Simulation summary

Calculations on RbBaNiIrO6 in R-3m, rhombohedral with r2SCAN meta-GGA yield a volume of 14 Å³/atom.
Calculations on diboron trioxide in P2_1/m, monoclinic with r2SCAN meta-GGA yield a formation energy of -2.4 eV/atom. Experiment gives B2O3 (α (hexagonal), P3121) a formation enthalpy of -1272.8 kJ/mol (single crystal).
Calculations on BaV3(PO4)2F2 in C2, monoclinic with r²SCAN+U yield a volume of 13 Å³/atom.
With r2SCAN meta-GGA, we obtain for CoPd11Tl12 in Fmmm, orthorhombic a formation energy of -0.2 eV/atom.
With r²SCAN+rVV10, we obtain for ScMoSbO6 in Pc a calculated band gap of 0.4 eV.
Calculations on BaNdCo2 in R3m, rhombohedral with r2SCAN meta-GGA yield a formation energy of 0.1 eV/atom.
With r²SCAN+rVV10, we obtain for Ga2RuO6 in P4_2/mnm, tetragonal a formation energy of -1.6 eV/atom.
With r²SCAN+rVV10, we obtain for VSCl in P2_1/m, monoclinic (remark: the magnetic order is undecided) a largest atomic moment of 1.72 μB, a magnetisation of 0.39 T and a lead of parallel spins over the best other order of 0.0 meV per magnetic atom.
With r2SCAN meta-GGA, we obtain for Mn2Ir in I4/mmm, tetragonal a largest atomic moment of 3.71 μB, a magnetisation of 0.00 T, a size of the spin polarisation at Fermi level of 0.00 % and a lead of parallel spins over the best other order of -419.5 meV per magnetic atom.
With r²SCAN+U, we obtain for CsFeO2 in Pnma, orthorhombic a magnetic moment of 0.0 μB/atom.
Calculations on AcCuO3 in Pm-3m with r²SCAN+U yield a formation energy of -2.3 eV/atom.
Calculations on Cu2PF in P-1, triclinic with r²SCAN+rVV10 yield a formation energy of -0.8 eV/atom.